- Cu2GeSSe2 (space group Cm), point defect N(S), 1 in 6: GGA-PBEsol substitution energy 1.19 eV
- V (space group Im-3m), point defect Gd(V), 1 in 32: r²SCAN (remark: doubtful: the cells may be in different spin or electronic states, so their differences needn't come from the stated change) substitution energy 2.08 eV
- B2 AlCo, point defect Zn(Co), 1 in 16: LDA (remark: doubtful: it includes the strain energy of another functional's geometry) substitution energy 1.78 eV
- PdTeI (space group P42/mmc), Se substituting for Te, 1 in 8: r²SCAN substitution energy 0.12 eV
- AlB2-type Si2Y, point defect Zn(Si), 1 in 16: PET-OMat-S (machine-learned potential) substitution energy -0.64 eV
- galena (PbS) (space group Fm-3m), I substituting for S, 1 in 16: GGA-PBEsol (remark: doubtful) substitution energy 0.78 eV
- Ni8In2P (space group P4/mmm), Se substituting for P, 1 in 4: r²SCAN substitution energy 1.67 eV
- B2 AlRu, point defect Mn(Al), 1 in 16: TM substitution energy 0.88 eV
- As2BiSc4 (space group P21/m), point defect Pb(Bi), 1 in 4: vdW-DF2 (remark: doubtful: it includes the strain energy of another functional's geometry) substitution energy 0.50 eV
- PtS3SnTe (space group P3m1), point defect Br(S) (site 2 of 3), 1 in 12: mBEEF (remark: doubtful: it includes the strain energy of another functional's geometry) substitution energy 1.04 eV
- Cd6S4SeTe (space group P1), point defect Al(Cd) (next to 2 S, 1 Se and 1 Te), 1 in 12: HSE substitution energy 0.54 eV
- AsBaCu (space group I41md), point defect P(As), 1 in 10: PET-OMAD-S (machine-learned potential) substitution energy 0.00 eV
- Hf2S4Se2Sn (space group P3m1), point defect P(S) (site 4 of 4), 1 in 16: r2SCAN+D3(BJ) substitution energy 2.88 eV
- Cd7SSe2Te4 (space group Cm), Mn substituting for Cd (site 4 of 7), 1 in 14: HSE (remark: doubtful: it includes the strain energy of another functional's geometry) substitution energy -0.55 eV
- NbS (space group P-3m1), point defect Li(Nb), 1 in 18: HSE (remark: doubtful: it includes the strain energy of another functional's geometry) substitution energy -1.20 eV
- NbRu6Ta (space group I4/mmm), point defect Pb(Ta), 1 in 4: HSE substitution energy 3.18 eV